DFT results

MACE-MPA-0 (machine-learned potential) predicts that Br substituting for Se (Br_Se) (site 2 of 2) in rhombohedral HfSSe (#160) (1 out of 8) has an energy of substitution of -0.50 eV.
SevenNet-0 (machine-learned potential) predicts that I substituting for S (I_S) (3-fold site) in a sheet of ordered Bi₂S₁.₅Te₁.₅ (1 out of 6) has an energy of substitution of -0.59 eV.
DFT-r2SCAN gives vanadium substituting for Ta (site 3 of 3) in trigonal C₄Si₂Ta₃Ti₃ (#156) (1 out of 12) an energy of substitution of 0.61 eV.
DFT-PBE predicts that B substituting for Si (B_Si) in zinc-blende silicon carbide (1 out of 16) (remark: doubtful: it includes the strain energy of another functional's geometry) has an energy of substitution of 2.29 eV.
DFT-PBE predicts that Ti substituting for Sn (Ti_Sn) in cubic Cs₂SnI₆ (cesium tin(IV) iodide) (#225) (1 out of 4) has an energy of substitution of -1.97 eV.
PET-OMat-S (machine-learned potential) predicts that Ga substituting for Cd (Ga_Cd) in trigonal CdMg₂O₆Zn₃ (#156) (1 out of 4) has an energy of substitution of -0.10 eV.
DFT (LDA) predicts that Si substituting for Sb (Si_Sb) in tetragonal ordered AlP₀.₅Sb₀.₅ (#115) (1 out of 8) (remark: doubtful: it includes the strain energy of another functional's geometry) has an energy of substitution of 1.07 eV.
DFT-PBE gives N substituting for C (site 2 of 3) in Ti8C5 (R-3m) (1 in 10) an energy of substitution of -1.92 eV.